First-principles data

the gas-phase dissociative electron attachment e⁻ + SnH2(PH3) → SnH(PH3)⁻ (as loosely held pieces) + H was studied in ωB97M-V//ωB97X-D3(BJ) (remark: not checked against measurements; a ground state's spin is unsure), where its 0 K thermochemical threshold energy equals 1.95 eV.
Within LAK on r²SCAN geometries, an O atom (bonded to 1 In and 3 Zn; 3.64 Å from the defect) at an O vacancy holding one H (charge -1; as H on metal; the missing O was bonded to 2 In, 1 Ga and 1 Zn; nearest metals Zn at 2.1 Å, Ga at 2.2 Å, In at 2.6 Å, Ga at 3.2 Å and In at 3.2 Å) in low-density amorphous structure of InGaZnO4 at 4.75 grams per cubic centimetre (remark: such values missed their lab check; a learned potential made the glass; it may ionize in a larger cell; metals trap two of the electrons, and in HSE06 such forms are almost never as stable as charge +1; includes a lasting rearrangement of the glass) is found to have a NQCC C_Q for ¹⁷O of -1.39 MHz.
Within DLPNO-CCSD(T)/CBS//B3LYP-D4 plus ωB97M-V/SMD solvation with no outer waters and a literature proton hydration energy, the deprotonation of aqueous [Sn(OH)(H2O)5]³⁺ to give [Sn(OH)2(H2O)4]²⁺ and H⁺ (remark: the same calculation in ωB97M-V/SMD missed its lab check; the method's mean absolute error on like measurements is 4.4 log units) is found to have a −log Ka at 25 °C of -13.7.
Within DFT-HSE06, Zn-site Si with added H close to the a-HfO2/a-InGaZn4O7 interface (2.3 Å deep in a-InGaZn4O7, measured from interface 1) (remark: one site in one model; shallow levels aren't counted) is found to have a stable defect charge from VBM to CBM of amorphous InGaZn4O7 of 3 e.